Simulation summary

CaO:Sr (rock salt, 1 Sr_Ca in 16 f.u.), stress-free, space group Im-3m, pseudocubic axes a ≤ b ≤ c by PBEsol on r2SCAN+rVV10 geometries (remark: not checked against measurements) => mean Ca Born charge Z* parallel to a 2.36 e, mean calcium dynamical effective charge along the b axis 2.36 e, mean Born effective charge Z*_cc of Ca 2.36 e, mean Sr Born charge Z* parallel to a 2.49 e, mean strontium dynamical effective charge along the b axis 2.49 e, mean Born effective charge Z*_cc of Sr 2.49 e
perovskite CaTiO3 with 1 Nd for Ca and 1 Al for Ti in 8 formula units, one quasi-random cell, stress-free, space group P1, pseudocubic axes a ≤ b ≤ c by PBEsol on r2SCAN+rVV10 geometries (remark: not checked against measurements) => mean Ca Born charge Z* parallel to a 2.46 e, mean calcium dynamical effective charge along the b axis 2.47 e, mean Born effective charge Z*_cc of Ca 2.53 e, mean Nd Born charge Z* parallel to a 3.87 e, mean neodymium dynamical effective charge along the b axis 4.17 e, mean Born effective charge Z*_cc of Nd 3.78 e